When NbIr₃ (110) in Pm3̄m (half a plane of Ir termination above NbIr) is calculated with r²SCAN, the surface energy γ is 3.32 J m⁻².